Calculated properties

ordered Ni5Si0.5Ge0.5 (P-1, triclinic) was studied in WC (remark: doubtful: it includes the strain energy of another functional's geometry), where its enthalpy of mixing ΔH_mix from the C2/m end members Ni5Si and Ni5Ge equals 0.906 meV/atom.